DFT results

At the r²SCAN level, ScTaO4 (space group P-4m2) (remark: doubtful) shows an electron band mass of 0.72 m₀.
At the DFT-LDA level, Li6O2ClBr (space group P4/mmm) (remark: doubtful) shows an electron band mass of 0.40 m₀.
According to GGA-PBE, SiCO4 (space group C2) has an electron band mass of 3.32 m₀.
According to PBEsol+SOC, rocksalt SrTe (space group Fm-3m) has an electron band mass of 0.33 m₀.
At the r²SCAN level, Si3GeSn2 (space group Imm2) shows an electron band mass of 0.18 m₀.
According to revPBE, InBN2 (space group R3m) has an electron band mass of 0.16 m₀.
According to GGA-PBEsol, HfSnGe2O8 (space group Cmmm) has an electron band mass of 0.28 m₀.
According to r²SCAN+rVV10, Cd4SeTe3 (space group P3m1) has an electron band mass of 0.09 m₀.
At the DFT-LDA level, GaLu3O6 (space group R3) shows an electron band mass of 0.37 m₀.
At the PBE+U level, La2PbTiO6 (space group R-3) shows an electron band mass of 2.52 m₀.
At the GGA-PBEsol level, Si2CO6 (space group C222) shows an electron band mass of 0.54 m₀.
At the DFT-LDA level, defect chalcopyrite ZnGa2Se4 (space group I-4) (+3% biaxial strain in the (001) plane, other dimensions held) shows an electron band mass of 0.12 m₀.